Computed values

At the r2SCAN+rVV10 level, the band of the Si-O stretch of OH bonded to Si and Zr (one mode per cell) at the reacting site before the step Zr-O-H* + Hf(NMe2)4 → Zr-O-Hf(NMe2)3* + HNMe2 (earlier: ZrCl4 binds at O-H and loses Cl as HCl, then H2O replaces the grafted group's Cl with OH, releasing HCl (three times)) on (101) surface of α-cristobalite SiO2 with 4.9 Q³ silanols/nm² (computational cell 1.6 nm² in area) (remark: such values missed their lab check in r2SCAN+rVV10) shows a harmonic wavenumber of 859 cm-1 and a harmonic wavenumber with D in place of H of 861 cm-1.

At the DFT-PBEsol level, the band of the antisymmetric deformation of CH3 bonded to Al (4 modes per cell) at the reacting site after the step O-H* + AlMe3 → O-AlMe2* + CH4 on a-InGaZnO4 (6.9 OH/nm²) (computational cell 1.2 nm² in area) (remark: such values missed their lab check in r2SCAN+rVV10; one small patch, and a learned potential made the glass; the product may have lower forms) shows a harmonic wavenumber (intensity-weighted mean) of 1390 cm-1.

At the r2SCAN+rVV10 level, the band of the torsion of CH3 bonded to N (mixed with the motion of the slab's own bonds; 3 modes per cell) at the reacting site after the step HfCp(NMe2)3 → Hf(C5H5)(NMe2)2* + NMe2* on Si(100)-p(2×2) (clean, buckled dimers) (computational cell 1.2 nm² in area) (remark: the product may have lower forms; less sure, as it couples to atoms that were held) shows a harmonic wavenumber (intensity-weighted mean) of 360 cm-1 and a harmonic wavenumber with D in place of H of 294 cm-1.

According to r2SCAN+rVV10, the band of the Si-C stretch of CH3 bonded to Si (mixed with the skeletal bend at Si bonded to C and three N; symmetric Si-N stretch of NH bonded to two Si; the higher in wavenumber of 2 such; one mode per cell) at the reacting site after the step N-H* + SiMe2(NMe2)2 → N-SiMe(NMe2)2* + CH4 on β-phase Si3N4 (0001) surface with areal densities of 6.0 NH2/nm² and 6.0 NH/nm² (computational cell 1.5 nm² in area) (remark: such values missed their lab check in r2SCAN+rVV10; the product may have lower forms) has a harmonic wavenumber of 752 cm-1.

At the DFT-r2SCAN level, Si replacing Hf next to interstitial O in ferroelectric orthorhombic hafnia (charge +2, at a 3-fold site of O, C1 symmetry, local vibrational mode: the 2nd highest of 4) (remark: its lab check passed, but had no case like this) shows a harmonic wavenumber of 889 cm-1, a harmonic wavenumber (³⁰Si in place of ²⁸Si at the defect's Si) of 879 cm-1 and a harmonic wavenumber (¹⁸O in place of ¹⁶O at an O 1.66 Å from the defect's Si) of 879 cm-1.

At the HSE06 at r2SCAN's lattice level, Sc replacing Hf next to Si replacing Hf in ordered Hf0.5Zr0.5O2 [Pc] (polar orthorhombic phase, Hf and Zr in alternate (001) planes, charge -1, C1 symmetry, local vibrational mode: the 2nd highest of 3, mainly a stretch of O-Si) (remark: its lab check passed, but had no case like this; the structure may be metastable in r2SCAN) shows a harmonic wavenumber of 887 cm-1.

At the HSE06 at r2SCAN's lattice level, Be replacing Ga next to a N vacancy in GaN (gallium nitride) (charge 0, C3v symmetry, local vibrational mode: the 3rd highest of 3, in a phonon gap) (remark: its lab check passed, but had no case like this) shows a harmonic wavenumber of 446 cm-1.

At the DFT-r2SCAN level, vanadium replacing Si next to H in an interstitial position in 4H-silicon carbide [P6_3mc] (4H polytype, charge -1, nearly C3v symmetry, local vibrational mode: the 2nd highest of 3) shows a harmonic wavenumber of 1250 cm-1.

According to DFT-PBEsol, the band of the bend of CH bonded to two C, Pt and Ru (the 6th highest in wavenumber of 8 such; one mode per cell) at the reacting site after the step Pt(MeCp)Me3 → C9H15Pt* + H* (Pt(MeCp)Me3 dissociates at a C-H bond of the ring's methyl) on bare ruthenium (0001) substrate (computational cell 1.0 nm² in area) (remark: such values missed their lab check in r2SCAN+rVV10; the product may have lower forms) has a harmonic wavenumber of 829 cm-1.

According to DFT-PBEsol, the band of the rock of CH3 bonded to N (the highest in wavenumber of 3 such; 3 modes per cell) at the reacting site after the step O-H* + Hf(NMe2)4 → O-Hf(NMe2)3* + HNMe2 on AlN(10-10) fully covered with Al–OH and N–H groups (one adsorbate per top-layer Al or N) (computational cell 0.9 nm² in area) (remark: the product may have lower forms) has a harmonic wavenumber (intensity-weighted mean) of 1224 cm-1.

At the rev-vdW-DF2 level, the band of the Rh-F stretch of F bonded to Mo and Rh (mixed with the skeletal bend at Mo bonded to five F and three Rh; 2 modes per cell) at the reacting site after the step MoF6 → MoF5* + F* on bare rhodium (111) substrate (computational cell 1.0 nm² in area) (remark: such values missed their lab check in r2SCAN+rVV10; the product may have lower forms) shows a harmonic wavenumber (intensity-weighted mean) of 305 cm-1.

According to RPBE, Be on B's site next to C on B's site in h-BN [P63/mmc] (at the measured lattice, charge 0, Cs symmetry, local vibrational mode: the only one) (remark: may lie within the host's longitudinal optical band) has a harmonic wavenumber of 1556 cm-1.

At the HSE06 at r2SCAN's lattice level, C on O's site next to Y on Zr's site in monoclinic ZrO2 [P21/c] (charge -1, at a 4-fold site of O, C1 symmetry, local vibrational mode: the only one, an asymmetric Zr-C-Zr stretch) (remark: its lab check passed, but had no case like this; may lie within the host's longitudinal optical band) shows a harmonic wavenumber of 838 cm-1.

According to r2SCAN+rVV10, the band of the symmetric W-N stretch of N bonded to two C and two W (mixed with the motion of the slab's own bonds; one mode per cell) at the reacting site after the step SiMe3(NMe2) → SiMe3* + NMe2* on bare tungsten (110) substrate (computational cell 1.1 nm² in area) (remark: such values missed their lab check in r2SCAN+rVV10; the product may have lower forms) has a harmonic wavenumber of 307 cm-1 and a harmonic wavenumber with D in place of H of 283 cm-1.

At the PBEsol at r2SCAN's lattice level, Si replacing In in InP (indium phosphide) (charge +1, Td symmetry, local vibrational mode: the 2nd highest of 2 found about its light atoms, 3-fold degenerate, in a phonon gap) (remark: its lab check passed, but had no case like this; further local modes may be missing) shows a harmonic wavenumber (64-site cell, one k-point) of 203 cm-1.

At the DFT-PBEsol level, the band of the antisymmetric C-H stretch of CH3 bonded to N (the lower in wavenumber of 2 such; 2 modes per cell) at the reacting site before the step O-H* + O-SiMe2(NMe2)* → (O)2SiMe2* + HNMe2 (earlier: SiMe2(NMe2)2 binds at O-H and loses NMe2 as HNMe2) on hydroxylated α-Al2O3(0001) slab bearing 15.3 bridging OH per square nanometer of surface (computational cell 1.4 nm² in area) (remark: such values missed their lab check in r2SCAN+rVV10) shows a harmonic wavenumber (intensity-weighted mean) of 2934 cm-1.

According to RPBE at r2SCAN's lattice, interstitial P in GaP (gallium phosphide) (charge 0, Cs symmetry, local vibrational mode: the highest of 3 found about its light atoms, mainly a stretch of P-P) has a harmonic wavenumber (64-site cell, one k-point) of 521 cm-1.

According to rev-vdW-DF2, the band of the Al-Cl stretch of Cl bonded to Al and Mo (3 modes per cell) at the reacting site after the step MoOCl4 → MoOCl3* + Cl* on bare aluminum (111) substrate (computational cell 1.1 nm² in area) (remark: such values missed their lab check in r2SCAN+rVV10; the product may have lower forms) has a harmonic wavenumber (intensity-weighted mean) of 305 cm-1.

At the RPBE at r2SCAN's lattice level, Ge replacing In next to Si replacing In in bixbyite indium(III) oxide [Ia-3] (charge +2, C1 symmetry, local vibrational mode: the 3rd highest of 5 found about its light atoms) (remark: its lab check passed, but had no case like this) shows a harmonic wavenumber of 711 cm-1.

According to HSE06 at r2SCAN's lattice, B replacing Ga next to Zn replacing Ga in GaAs (gallium arsenide) (charge -1, Cs symmetry, local vibrational mode: the 3rd highest of 3) has a harmonic wavenumber (64-site cell, one k-point) of 495 cm-1.

At the DFT-r2SCAN level, Si replacing Ge next to Y replacing Ge in α-quartz germania [P3_121] (charge -1, C1 symmetry, local vibrational mode: the 3rd highest of 7, in a phonon gap) (remark: its lab check passed, but had no case like this; the structure may be metastable in r2SCAN) shows a harmonic wavenumber of 661 cm-1, a harmonic wavenumber (³⁰Si in place of ²⁸Si at the defect's Si) of 657 cm-1 and a harmonic wavenumber (¹⁸O in place of ¹⁶O at an O 1.65 Å from the defect's Si) of 647 cm-1.

According to rev-vdW-DF2, the band of the Ge-H stretch of GeH bonded to Ge and two Si (one mode per cell) at the reacting site after the step O-H* + Hf(NMe2)4 → O-Hf(NMe2)3* + HNMe2 on Si0.5Ge0.5(100) bearing OH at the Si end and H at the Ge end of each dimer, zigzagging along the dimer row (computational cell 1.2 nm² in area) (remark: one random arrangement of the alloy; the product may have lower forms) has a harmonic wavenumber of 1926 cm-1.

At the DFT-r2SCAN level, Cl replacing O next to N replacing O in Cu2O (copper(I) oxide) [Pn-3m] (charge 0, Cs symmetry, local vibrational mode: the highest of 2 found about its light atoms) (remark: its lab check passed, but had no case like this; the structure may be metastable in r2SCAN) shows a harmonic wavenumber of 711 cm-1.

According to DFT-PBEsol, the band of the rock of CH3 bonded to N (mixed with the N-C stretch of CH2 bonded to C and N; the higher in wavenumber of 2 such; 2 modes per cell) at the reacting site after the step Ge-H* + Hf(NEtMe)4 → Ge-Hf(NEtMe)3* + HNEtMe on Ge(100)-(2×1):H with one H bonded to each Ge of every dimer (computational cell 1.3 nm² in area) (remark: the product may have lower forms) has a harmonic wavenumber (intensity-weighted mean) of 1227 cm-1.

According to r2SCAN+rVV10, the band of the bend of OH bonded to three Ti (the lower in wavenumber of 2 such; 5 modes per cell) on TiN(111) with a full layer of O on the sites of the next N layer and H on one O in three (computational cell 0.9 nm² in area) (remark: such values missed their lab check in r2SCAN+rVV10; an idealized termination) has a harmonic wavenumber (intensity-weighted mean) of 624 cm-1 and a harmonic wavenumber with D in place of H of 499 cm-1.

According to DFT-PBEsol, the band of the symmetric Si-C stretch of CH3 bonded to Si (one mode per cell) at the reacting site after the step S-H* + SiMe3(NMe2) → S-SiMe3* + HNMe2 on cubic (zinc-blende) ZnS(110) with H2S adsorbed two-thirds molecularly and one-third dissociatively as SH and H, at one molecule per surface Zn site (computational cell 1.2 nm² in area) (remark: the product may have lower forms) has a harmonic wavenumber of 618 cm-1.